Simulation summary

normal spinel magnesium indium oxide was studied in GGA-PBE, where its enthalpy of formation equals -1.88 eV atom⁻¹.

ordered In0.25Ga0.75S (No. 156) was studied in DFT-LDA (remark: doubtful: it includes the strain energy of another functional's geometry), where its enthalpy of formation equals -0.68 eV atom⁻¹.

Within GGA-PBEsol, MgCdGa4O8 (No. 216) is found to have an enthalpy of formation of -1.98 eV atom⁻¹.

Within PET-MAD-S 1.6 (machine-learned potential), Pt3TeSe5 (No. 157) (remark: doubtful: it relaxed to a cell whose proportions differ from the given one's by over 8%) is found to have an enthalpy of formation of -0.46 eV atom⁻¹.

Within GGA-PBEsol, Tl2KVF6 (No. 225) is found to have an enthalpy of formation of -2.37 eV atom⁻¹.

InGa4PSb4 (No. 160) was studied in vdW-DF-cx (remark: doubtful: it includes the strain energy of another functional's geometry), where its enthalpy of formation equals -0.08 eV atom⁻¹.

alpha-FePO4 (P3121) was studied in GGA-PBE (remark: not the ground state), where its enthalpy of formation equals -1.82 eV atom⁻¹. In the lab, it shows a formation enthalpy of -1267 kJ/mol, or -2.189 eV/atom (α, 298 K).

Within GGA-PBE, Sr2ZrPbO6 (No. 38) is found to have an enthalpy of formation of -2.45 eV atom⁻¹.

ordered InP0.8As0.2 (No. 44) was studied in optB88-vdW (remark: doubtful: it includes the strain energy of another functional's geometry), where its enthalpy of formation equals -0.22 eV atom⁻¹.

NbSiC2 (P63mc) was studied in optB88-vdW (remark: doubtful: it includes the strain energy of another functional's geometry), where its enthalpy of formation equals 0.06 eV atom⁻¹.

Within GGA-PBEsol, TaNbO5 (Cmcm) is found to have an enthalpy of formation of -2.64 eV atom⁻¹.

K4CuCrS4 (I222) was studied in DFT-LDA, where its enthalpy of formation equals -1.01 eV atom⁻¹.